Computed values

Q: What does HSE06 give for a (010)-oriented surface of Ag₂SnTe₃ (Fdd2) (film thickness 13.5 Å)?
A: The calculated E_gap is 0.88 eV.
Experimentally, bulk Ag2SnTe3 (phase not stated) has a band gap of 0.08 eV (thermal gap, transport).

Q: What does HSE06 give for Hf₃AuCu₂Zn₃ (P6̄2m)?
A: The calculated E_gap is 0.00 eV.

Q: What does HISS give for a (010)-oriented surface of AgCdInS₃ (Cm) (film thickness 8.1 Å)?
A: The calculated E_gap is 2.75 eV.

Q: What does HISS give for V₃Mo (Fm3̄m)?
A: The calculated E_gap is 0.00 eV.

Q: What does HSE03 give for orthorhombic perovskite CaZrO₃?
A: The calculated E_gap is 5.42 eV.

Q: What does HSEsol give for a (110)-oriented surface of YPtPdIn (F4̄3m) (film thickness 11.8 Å)?
A: The calculated E_gap is 0.00 eV.

Task: estimate the LDA result for a (010)-oriented surface of Pb₂FeBiO₆ (C2/m) (film thickness 5.7 Å) (remark: not the ground state).
Answer: calculated E_gap 0.66 eV

Task: estimate the HSE06 result for the (100) surface of TiMnO4 (I-4m2) (7.4 Å film).
Answer: calculated E_gap 2.09 eV

Q: What does r2SCAN give for MoPt₂Ag (P4/mmm)?
A: The calculated E_gap is 0.00 eV.

Q: What does r²SCAN+rVV10 give for a (001)-oriented surface of RuRhTe₄ (P2₁/c) (film thickness 12.8 Å)?
A: The calculated E_gap is 0.00 eV.

Q: What does PBEsol give for FrK2Ag2AuBi2 (C2/m)?
A: The calculated E_gap is 0.68 eV.

Task: estimate the PBEsol result for Na3CrO4 (I-42m).
Answer: calculated E_gap 0.00 eV

Task: estimate the r2SCAN result for a (001)-oriented surface of Pd₅Se₂ (C2/c) (film thickness 13.6 Å).
Answer: calculated E_gap 0.00 eV

Task: estimate the rev-vdW-DF2 result for a freestanding sheet of SrBi₂O₄ (R3̄m) (1 layer thick).
Answer: calculated E_gap 2.99 eV

Q: What does HSE06 give for a (010)-oriented surface of TiHf₂NbO₈ (Cmmm) (film thickness 10.2 Å)?
A: The calculated E_gap is 0.00 eV.

Task: estimate the rev-vdW-DF2 result for a (0001)-oriented surface of Mg₃Ni₂In₂ (R3̄m) (film thickness 13.9 Å).
Answer: calculated E_gap 0.00 eV